Relaxed structures from a DFT study of the reaction NH3* + Cl* → NH2* + HCl* on Mo(321) precovered with 7.2 Cl per nm²

They can include metastable forms and reference structures, such as a clean host or a free molecule. Learned potentials proposed many of the starting structures, and made any amorphous part.

A slab (Cl8Mo66), relaxed in rev-vdW-DF2 with the first 30 atoms held:
74
Lattice="9.9571 0 0 -1.9914 11.1768 0 0 0 25" pbc="T T F"
Mo 0 0 6
Mo 7.966 1.863 6
Mo 5.974 3.726 6
Mo 3.983 5.588 6
Mo 1.991 7.451 6
Mo 0 9.314 6
Mo 2.987 0.532 6.841
Mo 0.996 2.395 6.841
Mo 8.961 4.258 6.841
Mo 6.97 6.121 6.841
Mo 4.978 7.983 6.841
Mo 2.987 9.846 6.841
Mo 5.974 1.065 7.683
Mo 3.983 2.927 7.683
Mo 1.991 4.79 7.683
Mo 0 6.653 7.683
Mo 7.966 8.516 7.683
Mo 5.974 10.379 7.683
Mo 8.961 1.597 8.525
Mo 6.97 3.46 8.525
Mo 4.978 5.322 8.525
Mo 2.987 7.185 8.525
Mo 0.996 9.048 8.525
Mo -0.996 10.911 8.525
Mo 3.983 0.266 9.366
Mo 1.991 2.129 9.366
Mo 0 3.992 9.366
Mo 7.966 5.854 9.366
Mo 5.974 7.717 9.366
Mo 3.983 9.58 9.366
Mo 6.985 0.818 10.217
Mo 4.995 2.664 10.209
Mo 3.012 4.541 10.214
Mo 1.012 6.412 10.227
Mo -0.98 8.245 10.213
Mo 6.985 10.126 10.212
Mo 0.029 1.312 11.05
Mo 7.993 3.174 11.075
Mo 6.022 5.031 11.057
Mo 4.022 6.917 11.081
Mo 2.039 8.754 11.108
Mo 0.042 10.614 11.051
Mo 1.009 3.731 11.797
Mo 4.999 0.009 11.904
Mo 2.985 1.887 11.869
Mo -0.973 5.594 11.924
Mo 7.015 7.469 11.862
Mo 5.002 9.316 11.868
Mo 3.972 4.17 12.733
Mo 8 9.767 12.736
Mo 8.018 0.433 12.785
Mo 5.952 2.327 12.813
Mo 2.01 6.009 12.778
Mo -0.003 7.928 12.819
Mo 0.995 1.136 13.421
Mo 5.022 6.608 13.45
Mo 8.971 2.937 13.473
Mo 6.939 4.934 13.495
Mo 0.976 10.532 13.458
Mo 3.008 8.602 13.626
Mo 1.941 3.439 14.306
Mo 0.043 5.163 14.266
Mo 6.064 9.044 14.276
Mo 3.878 10.841 14.305
Mo 3.92 1.54 14.447
Mo 7.891 7.129 14.454
Cl 6.981 3.125 15.126
Cl 0.895 8.774 15.115
Cl 3.236 6.639 15.156
Cl 8.066 0.085 15.411
Cl -0.731 6.059 16.33
Cl 4.867 0.35 16.404
Cl 2.994 2.957 16.37
Cl 6.731 8.082 16.415
